First-principles data

DFT (r2SCAN) gives Sn4Pd3IrBa2 (P-4m2) a mean atomic volume of 24 A^3/atom.
DFT (r2SCAN) gives ZnNbSc2 (P4/mmm) an electronic density of states at the Fermi level N(EF) of 0.79 per eV per atom.